Computed values

a free-standing (-111) film of 2 cation layers cut from monoclinic (P21/c) ZrO2, with 4 × (O replaced by 2 F) on each face per 44 Å² cell / r²SCAN+rVV10 (remark: not checked against measurements; it may have no barrier to the lower form; only metastable) / average bond length of 3-fold coordinated O at the surface with the higher vacuum level 2.08 Å / mean atoms-in-molecules (AIM) charge per O atom bonded to 3 cations at the face whose vacuum level lies higher -1.27 e / average bond length of 4-fold coordinated O at the surface with the higher vacuum level 2.16 Å / mean atoms-in-molecules (AIM) charge per O atom bonded to 4 cations at the face whose vacuum level lies higher -1.32 e